DFT results

crystal	system	functional	H–Ge bond length to the surface before the recoil [Å]	QTAIM charge of the kicked H atom prior to the kick [e]
hydrogen-terminated Si0.5Ge0.5 (100)-(2×1) with singly capped dimer atoms, modified by adding 0.8 × 10¹⁴ cm⁻² of HF	recoil ejection of H from the surface, 1.22 nm² slab at 0 K, outermost H launched along the outward normal, 1 bond to substrate Ge	DFT (r2SCAN)	1.54	-0.26